DFT results

Compound & Space group & Theory & Remark & Result \\
\hline
CoSn₂Br₆ (cobalt tin bromide) & C2/c, no. 15 & r²SCAN+U+rVV10 & - & mean net atomic charge of Co from Bader analysis 1.11 e; mean net atomic charge of Sn from Bader analysis 1.16 e; mean net atomic charge of Br from Bader analysis -0.57 e \\
Sc₈InS₄ (scandium indium sulfide) & I4/m, no. 87 & r²SCAN & - & L* value 72; CIE a* -1; b* value 3; CIELAB chroma 3 \\
ScNbAs (scandium niobium arsenide) & Pnma, no. 62 & r²SCAN & - & V/N 18.3 Å³/atom \\
ordered Rb₀.₅K₁.₅AuSb & Pm, no. 6 & r²SCAN+rVV10 & - & electron effective mass along the b axis 0.19 m₀; electron effective mass at 20° from the c axis 0.65 m₀; electron effective mass m* along a direction tilted 20° from the reciprocal axis a* 0.75 m₀ \\
CoSn4 & Fdd2 & r²SCAN & - & real part of the dielectric function at 633 nm -3.8; absorptive part ε_2 of the complex permittivity for 633 nm light 39 \\
Zr₅ZnAs₃ (zirconium zinc arsenide) & P6₃/mcm, no. 193 & r²SCAN & - & volume-normalized absorption cross section of a small nanosphere in water (400–700 nm) 16 μm²/μm³; volume-normalized absorption cross section of a small nanosphere in water (700–1350 nm) 4.5 μm²/μm³ \\
BaSc₂Sb₂ (barium scandium antimonide) & I4/mmm, no. 139 & r²SCAN+rVV10 & - & shear modulus of elasticity 20.7 GPa; Young's modulus of elasticity 53.1 GPa; transverse contraction ratio 0.28; density 5.05 g/cm3; bulk modulus of elasticity 40.2 GPa; universal anisotropy index (5G_V/G_R + K_V/K_R − 6) 0.09 \\
YCu₂P₂ (yttrium copper phosphide) & P3̄m1, no. 164 & r²SCAN & - & wavelength of the reflectance dip 480 nm; reflectance at the dip 28 % \\
V₂MnGe (vanadium manganese germanide) & Ama2, no. 40 & r²SCAN & - & PDOS(E_F) of vanadium 3d orbitals per eV per atom of V 0.53; PDOS(E_F) of manganese 3d orbitals per eV per atom of Mn 0.42; PDOS(E_F) of germanium 4s orbitals per eV per atom of Ge 0.007; PDOS(E_F) of germanium 4p orbitals per eV per atom of Ge 0.055 \\
Sc-Ti-Ir-Ga compound ScTiIrGa & P4mm, no. 99 & r²SCAN & - & magnitude of C_Q(Ti) 9.43 MHz; highest zero-field quadrupole resonance frequency of the Ti nuclei 2.02 MHz; electric field gradient V_zz at Ga -1.17 ×10²¹ V/m²; asymmetry parameter η of the Ga EFG tensor 0.00; magnitude of C_Q(Ga) 4.84 MHz; highest zero-field quadrupole resonance frequency of the Ga nuclei 2.42 MHz \\
LaPSe & Pnma, no. 62 & r²SCAN+rVV10 & - & B/G ratio 1.72; longitudinal speed of sound 4.69 km s⁻¹; shear sound velocity 2.69 km s⁻¹; average acoustic velocity 2.98 km s⁻¹; θ_D 305 K; amorphous limit of the lattice thermal conductivity 0.66 W m-1 K-1 \\
RbZn₂SbH₂ & Cmcm, no. 63 & r²SCAN + SOC & - & valence-band spin splitting Δ_v 0.00 meV; spin-splitting parameter α of the valence band 0.00 eV Å; conduction-band spin splitting 0.00 meV; conduction-band spin-splitting coefficient α 0.00 eV Å \\
Y-Ag-Zn compound YAgZn₂ & Fm3̄m, no. 225 & r²SCAN & - & volume-normalized absorption cross section of a small nanosphere in water (400–700 nm) 21 μm²/μm³; volume-normalized absorption cross section of a small nanosphere in water (700–1350 nm) 6.0 μm²/μm³ \\
LaMg2PtGe & I4mm & r²SCAN & - & first-neighbor distance r(Pt–Ge) 2.53 Å; first-neighbor distance r(Mg–Pt) 2.69 Å; first-neighbor distance r(La–Ge) 3.24 Å \\
V3PtC & Pm-3m & r²SCAN & metallic, and in good metals electrons carry most of the heat & B/G ratio 1.61; longitudinal speed of sound 6.55 km s⁻¹; shear sound velocity 3.82 km s⁻¹; average acoustic velocity 4.23 km s⁻¹; θ_D 544 K; amorphous limit of the lattice thermal conductivity 1.5 W m-1 K-1 \\
ordered PdSn₀.₇₅Ge₀.₂₅ & Pm, no. 6 & r²SCAN & - & absorptive part of the interband relative permittivity at 0.5 eV 47; absorptive part of the interband relative permittivity at 0.75 eV 34; absorptive part of the interband relative permittivity at 1 eV 33; absorptive part of the interband relative permittivity at 1.25 eV 28; absorptive part of the interband relative permittivity at 1.5 eV 26; absorptive part of the interband relative permittivity at 2 eV 24 \\
beta-uranium disilicide & P6/mmm, no. 191 & r²SCAN & - & Bader volume averaged over U sites 20.8 Å^3; Bader volume averaged over Si sites 17.5 Å^3 \\
C₈H₇I₂NS₂ & Pna2₁, no. 33 & r²SCAN+rVV10 & - & V/N 14.5 Å³/atom \\
RbBiGeO₄ & P2₁/m, no. 11 & r²SCAN & - & r2SCAN gap without SOC 3.77 eV \\
Ga₃O₃N & Pm, no. 6 & r²SCAN & - & V/N 12.8 Å³/atom \\
LaAg₆F₁₂ (lanthanum silver fluoride) & R3̄, no. 148 & r²SCAN & - & mean Ag spin moment together with the spin it induces in its surroundings 0.50 μB \\
Pd₅TlP (palladium thallium phosphide) & P4/mmm, no. 123 & r²SCAN & - & real part of the dielectric function at 633 nm -5.8; absorptive part ε_2 of the complex permittivity for 633 nm light 24 \\
Nb₂PdS₆ (niobium palladium sulfide) & C2/m, no. 12 & r²SCAN+rVV10 & - & plasma energy 1.65 eV; root-mean-square Fermi velocity 3.59 ×10⁵ m/s; λ × ρ_0 71.2 ×10⁻¹⁶ Ω m²; smallest principal plasma frequency 0.24 eV; maximum plasma frequency 2.67 eV; product of bulk resistivity and mean free path (ρ_0λ) along the optimal axis 28.3 ×10⁻¹⁶ Ω m² \\
CaMnIn₄Se₈ (calcium manganese indium selenide) & R3m, no. 160 & r²SCAN+rVV10 & - & mean net atomic charge of Ca from Bader analysis 1.47 e; mean net atomic charge of Mn from Bader analysis 1.20 e; mean net atomic charge of In from Bader analysis 1.24 e; mean net atomic charge of Se from Bader analysis -0.95 e \\